DFT results

crystal  symmetry  system  theory  remark  result
Ga₂InSb₃  C222  -  PBEsol  -  volume 30.5 Å³/atom
AuInNiPd  Pmmm  -  PBEsol  without LO-TO splitting  highest zone-center phonon 205 cm-1
Sc3WO  Pm-3m  -  PBEsol  -  volume 16.0 Å³/atom
ZrTi5O2  Imm2  -  r²SCAN+D3(BJ)-ATM  -  calculated band gap 0.00 eV
AlCu₂  Cmcm  -  r2SCAN  -  density of states within about 0.2 eV of the Fermi level 0.273 states/eV per atom; Drude plasma energy (mean over directions) 7.844 eV; resistivity times mean free path, ρλ (mean over directions) 8.484 10⁻¹⁶ Ω m²
Al₃AsP₂  P3m1  at 2 gigapascals  MS2  -  calculated smallest direct gap 2.859 eV
C₂HfSi  P6₃mc  at 7.5 gigapascals  r2SCAN  -  lattice constant a 3.315 Å; lattice constant c 10.59 Å; density 7.598 g/cm³; mean distance to the nearest neighbour 1.923 Å; shortest distance from Hf to its first shell of neighbours 2.055 Å; longest distance from Hf to its first shell of neighbours 2.205 Å
LaRbSe₂  R3̄m  -  PBEsol  without LO-TO splitting  highest zone-center phonon 164 cm-1
CsRb2Br3F6  C2/m  -  PBEsol+D3  -  volume 27.3 Å³/atom
GeNi₃Si₂  P4mm  -  PBEsol  -  calculated band gap 0.00 eV
ZrTi5C6  P4/mmm  -  PBEsol  -  density of states within about 0.4 eV of the Fermi level 0.167 states/eV per atom
Cd₃MgO₄  P4̄3m  uniaxially strained by +0.75% along [110]  PBEsol  -  energy relative to the unstrained cell 0.158 meV/atom; uniaxial stress, positive in tension 0.454 GPa